Formula; Space group; System; Functional; Density of states within about 0.4 eV of the Fermi level [states/eV per atom]
Td-WTe2; -; -; GGA-PBE; 0.293
ZrMoTe4; P2_1/m, No. 11; neutral Te-site vacancy (site 4 of 4), periodic cell with 24 atoms; r2SCAN+rVV10; 0.407
1T-TaSe2; -; Al atom occupying a Ta lattice site, doped with 25% aluminum and biaxially strained by -3% in the (0001) plane; PBE+D3(BJ); 0.301
beta-Ta2N; -; neutral O at an interstitial site, periodic cell with 27 atoms; GGA-PBE; 0.419